{"formula": "PtS", "sg": "P42/mmc", "case": "temperature: 300, mass of: S, mass: 79.0", "xc": "Boltzmann equation in r2SCAN, with S's mass set to 79", "relative coherence contribution to the lattice thermal conductivity at 300 K (BTE, r2SCAN, one element's mass changed) [%]": 0.12, "four-phonon contribution to the total scattering rate of heat-carrying phonons at 300 K with one element's mass modified (BTE, r2SCAN) [%]": 7.4, "mean free path Λ_50 at which the normalized cumulative κ_lat reaches 0.5 (r²SCAN BTE, one element's mass modified, T = 300 K) [nm]": 227.2, "κ_ph,a (300 K, r2SCAN BTE, modified mass for one atomic species) [W/(m·K)]": 53.77, "r2SCAN lattice thermal conductivity κ_lat in the b direction at 300 K from the Boltzmann transport equation with one element's mass altered [W/(m·K)]": 53.77, "lattice thermal conductivity along the c axis at 300 K (BTE, r2SCAN, one element's mass modified) [W/(m·K)]": 50.87}
{"formula": "half-Heusler InLiSi", "case": "temperature: 300, mass of: Li, mass: 1.0", "xc": "Boltzmann equation in r2SCAN+rVV10, with Li's mass set to 1", "relative coherence contribution to the lattice thermal conductivity at 300 K (BTE, r2SCAN, one element's mass changed) [%]": 0.19, "four-phonon contribution to the total scattering rate of heat-carrying phonons at 300 K with one element's mass modified (BTE, r2SCAN) [%]": 33.9, "mean free path Λ_50 at which the normalized cumulative κ_lat reaches 0.5 (r²SCAN BTE, one element's mass modified, T = 300 K) [nm]": 158.2, "κ_ph,a (300 K, r2SCAN BTE, modified mass for one atomic species) [W/(m·K)]": 32.95, "r2SCAN lattice thermal conductivity κ_lat in the b direction at 300 K from the Boltzmann transport equation with one element's mass altered [W/(m·K)]": 32.95, "lattice thermal conductivity along the c axis at 300 K (BTE, r2SCAN, one element's mass modified) [W/(m·K)]": 32.95}